Simulation summary

| compound | case | method | calculated smallest direct gap [eV] |
|---|---|---|---|
| BeHg4Te5 | (010) slab, approximately 9 Å thick, indexed in the ordered unit cell, with Se on the outermost Te sites | GAM | 0.732 |